| formula | system | method | remark | ¹¹⁵In NMR quadrupolar coupling parameter C_Q [MHz] |
|---|---|---|---|---|
| amorphous multicomponent oxide with In, Ga and Zn cations in a mole ratio of 4:1:1 | In atom (bonded to 6 O; 3.88 Å from the defect) at an O vacancy holding two H (charge 0; as two H on metals; the missing O was bonded to 2 In, 1 Ga and 1 Zn; nearest metals Ga at 2.0 Å, In at 2.4 Å, Zn at 2.4 Å, In at 2.5 Å and In at 3.2 Å) | LAK on r2SCAN geometries | such values missed their lab check, which had only other elements; a learned potential made the glass | 134 |